Computed values

formula & space group & theory & total magnetic moment per atom [Bohr magnetons per atom] \\
\hline
Sr$_2$NH & R$\bar{3}$m, no. 166 & HSE06 & 0.00 \\
YTe2 & P4/nmm & r²SCAN & 0.00 \\
Zn10As2S13 & Cm & r²SCAN+rVV10 & 0.00 \\
Pt$_2$Mg$_2$Na & I4/mmm, no. 139 & r²SCAN & 0.00 \\
NiYTe$_4$ & P4/nmm, no. 129 & r²SCAN+rVV10 & 0.00 \\
NbZnOCl$_4$ & Cm, no. 8 & r²SCAN+D4 & 0.00 \\
Cs$_2$GeBrCl$_3$ & Imm2, no. 44 & r²SCAN+rVV10 & 0.00 \\
VReO6 & P1 & r²SCAN & 0.00 \\